Q: What does PBEsol on r²SCAN+rVV10 geometries give for a shorted capacitor of wurtzite Al0.67Sc0.33N (0001) on Pt(111) and under Al(111) (8 cation planes thick, ordered alloy with zigzag chains of the rarer cation, fcc Pt and fcc Al strained to fit the film, abrupt single-domain model, polarized away from the top interface) (remark: the same calculation in HSE06 missed its lab check; an electrode reconstructed)?
A: The n-type Schottky barrier with polarisation pointing away from the interface is 0.83 eV, the electron barrier Φe at the interface with positive bound polarization charge is 1.93 eV, the p-type Schottky barrier with polarisation pointing away from the interface is 2.14 eV and the Φp (P pointing toward the interface) is 1.05 eV.

Task: estimate the PBEsol on r²SCAN+rVV10 geometries result for a tetragonal P4mm PbTiO3(001) slab between two Ir-terminated IrAl(001) contacts held at the same potential (16 cation planes thick, ending in TiO2 below and PbO above, CsCl-type IrAl strained to fit the film, abrupt single-domain model, polarized away from the top interface) (remark: the same calculation in HSE06 missed its lab check; the electrode is strained by up to 8.3%; carriers spilled into the film in r2SCAN+rVV10, so barriers and fields reflect a pinned band edge, not the interface).
Answer: n-type Schottky barrier with polarisation pointing away from the interface 0.54 eV, electron barrier Φe at the interface with positive bound polarization charge -0.24 eV, p-type Schottky barrier with polarisation pointing away from the interface 1.12 eV and Φp (P pointing toward the interface) 1.91 eV

Q: What does TASK on r²SCAN+rVV10 geometries give for a wurtzite Al0.67Sc0.33N(0001) capacitor with short-circuited Pt(111) electrodes (8 cation planes thick, ordered alloy with zigzag chains of the rarer cation, fcc Pt strained to fit the film, abrupt single-domain model, with 1/3 N removed and 1/3 O added for each outermost cation at its top interface, polarized toward the top interface) (remark: the same calculation in HSE06 missed its lab check)?
A: The n-type Schottky barrier with polarisation pointing away from the interface is 2.28 eV, the electron barrier Φe at the interface with positive bound polarization charge is 1.89 eV, the p-type Schottky barrier with polarisation pointing away from the interface is 1.58 eV and the Φp (P pointing toward the interface) is 1.98 eV.

Q: What does RPBE on r²SCAN+rVV10 geometries give for a shorted ferroelectric capacitor of (001)-oriented HfO2 (space group Pca2_1) with SrO-terminated SrVO3(001) electrodes (8 cation planes thick, cubic perovskite SrVO3 strained to fit the film, abrupt single-domain model, polarization counted from cubic fluorite) (remark: the same calculation in HSE06 missed its lab check; the electrode is strained by up to 7.2%; sensitive to spin)?
A: The n-type Schottky barrier with polarisation pointing away from the interface is 1.91 eV, the electron barrier Φe at the interface with positive bound polarization charge is 2.45 eV, the p-type Schottky barrier with polarisation pointing away from the interface is 2.71 eV and the Φp (P pointing toward the interface) is 2.18 eV.